Simulation summary

| Crystal | Symmetry | Theory | Result |
|---|---|---|---|
| strontium bromoiodide | No. 164 | r2SCAN | mass density 3.77 g/cm³; ΔE vs. competing phases 32 meV/atom; cohesive energy 3.62 eV atom⁻¹ |
| Cu$_{2}$SeS | No. 115 | r2SCAN | mass density 5.32 g/cm³; ΔE vs. competing phases 16 meV/atom; cohesive energy 3.55 eV atom⁻¹; N(E$_{F}$) 0.82 per eV per atom |
| TcPd | No. 187 | r2SCAN | mass density 11.80 g/cm³; cohesive energy 5.06 eV atom⁻¹; N(E$_{F}$) 1.095 per eV per atom |
| CsCu$_{2}$PS$_{4}$ | No. 31 | r2SCAN | mass density 3.48 g/cm³; ΔE vs. competing phases 63 meV/atom; cohesive energy 3.56 eV atom⁻¹ |